First-principles data

Crystal  Symmetry  Case  Method  Remark  Result  measured
Ni6CdAlC2  P4/mmm  -  revTPSS  -  density of states within about 0.2 eV of the Fermi energy 0.541 states/eV per atom  -
V  Im-3m  -  rSCAN  -  density of states within about 0.2 eV of the Fermi energy 1.681 states/eV per atom; Fermi velocity averaged over the Fermi surface 4.101 10⁵ m/s  -
LaB2  P6/mmm  +1.5% biaxial strain in the (11-20) plane  DFT (PBEsol)  -  density of states within about 0.2 eV of the Fermi energy 0.588 states/eV per atom; Fermi velocity averaged over the Fermi surface 5.238 10⁵ m/s; mean in-plane normal stress in the tension-positive convention 2.336 GPa  -
Pd<sub>3</sub>Pt<sub>3</sub>GeSi<sub>2</sub>  P-62m  (0001) in-plane biaxial strain of +3.6%, no out-of-plane cell relaxation  LAK  -  density of states within about 0.2 eV of the Fermi energy 0.191 states/eV per atom  -
NiPtFeMn  Pmmm  (100) in-plane biaxial strain of -1%  DFT (PBEsol)  not the ground state  density of states within about 0.2 eV of the Fermi energy 1.152 states/eV per atom; near-E<sub>F</sub> spin polarization 25.92 %; highest spin moment of any atom 2.633 μ_B; strain energy 2.269 meV atom⁻¹; mean in-plane normal stress in the tension-positive convention -2.936 GPa  -
γ-TiCu  P4/nmm  +1.6% uniaxial strain along [100]  DFT (PBE)  -  density of states within about 0.2 eV of the Fermi energy 0.626 states/eV per atom; Fermi velocity averaged over the Fermi surface 3.731 10⁵ m/s; strain energy 0.989 meV atom⁻¹; σ (uniaxial, tension positive) 1.654 GPa  -
Hf<sub>2</sub>TaC<sub>3</sub>  Immm  -  DFT (PBEsol)  -  density of states within about 0.2 eV of the Fermi energy 0.222 states/eV per atom  -
PbHg  P-6m2  -  PBE+D3(BJ)+SOC  -  density of states within about 0.2 eV of the Fermi energy 0.382 states/eV per atom  -
Li2Sr  Fd-3m  on the lattice of Li2Ca  r2SCAN meta-GGA  doubtful  density of states within about 0.2 eV of the Fermi energy 0.849 states/eV per atom  -
SrPd2As2  P4/nmm  on the lattice of SrAu2As2  SCAN  -  density of states within about 0.2 eV of the Fermi energy 0.530 states/eV per atom  -
TaTiC<sub>2</sub>  R-3m  -  LDA (VWN)  -  density of states within about 0.2 eV of the Fermi energy 0.296 states/eV per atom; Fermi velocity averaged over the Fermi surface 6.758 10⁵ m/s  -
SbO  Pm-3m  -  WC  -  density of states within about 0.2 eV of the Fermi energy 0.234 states/eV per atom  -
CdAuSc<sub>2</sub>Ge<sub>2</sub>  Pmm2  -  DFT (PBE)  -  density of states within about 0.2 eV of the Fermi energy 0.499 states/eV per atom  -
Mo3RuNi2Si3  P3m1  -  DFT (PBE)  -  density of states within about 0.2 eV of the Fermi energy 0.309 states/eV per atom  -
L12 Co<sub>3</sub>Nb  Pm-3m  -  AM05  -  density of states within about 0.2 eV of the Fermi energy 1.051 states/eV per atom; Fermi velocity averaged over the Fermi surface 2.541 10⁵ m/s  -
TcN  F-43m  -  AM05  -  density of states within about 0.2 eV of the Fermi energy 0.637 states/eV per atom; Fermi velocity averaged over the Fermi surface 2.477 10⁵ m/s  -
FeNi  P4/mmm  -  DFT (PBE)  -  density of states within about 0.2 eV of the Fermi energy 1.155 states/eV per atom; near-E<sub>F</sub> spin polarization -57.95 %; highest spin moment of any atom 2.519 μ_B  Fe0.5Ni0.5 (alloy, Fm-3m): ordered moment = 2.6 μB (for Fe, neutron diffraction and magnetometry)
BiCd<sub>2</sub>  Fmmm  -  r2SCAN meta-GGA  -  density of states within about 0.2 eV of the Fermi energy 0.426 states/eV per atom; Fermi velocity averaged over the Fermi surface 10.07 10⁵ m/s  -
SnLa<sub>3</sub>  Pm-3m  -  DFT (PBEsol)  -  density of states within about 0.2 eV of the Fermi energy 1.249 states/eV per atom; Fermi velocity averaged over the Fermi surface 3.247 10⁵ m/s  -
AlAuAg<sub>2</sub>  P3m1  at a pressure of 2.5 GPa  DFT (PBEsol)  -  density of states within about 0.2 eV of the Fermi energy 0.192 states/eV per atom  -
Pd<sub>2</sub>Ca  Fd-3m  lattice fixed to that of CaAl<sub>2</sub>  DFT (PBEsol)  -  density of states within about 0.2 eV of the Fermi energy 0.592 states/eV per atom  -
Ti2ZrVSi4  Pmmm  on the lattice of Ti2TaVSi4  DFT-LDA  -  density of states within about 0.2 eV of the Fermi energy 0.562 states/eV per atom  -
MoCrN<sub>2</sub>  P-3m1  -  optB86b-vdW  doubtful  density of states within about 0.2 eV of the Fermi energy 0.684 states/eV per atom; Fermi velocity averaged over the Fermi surface 4.327 10⁵ m/s  -
ordered NbS<sub>0.5</sub>Se<sub>1.5</sub>  -  sheet  r2SCAN meta-GGA  -  density of states within about 0.2 eV of the Fermi energy 0.737 states/eV per atom; average in-plane Young's modulus of the sheet 88.45 N/m  -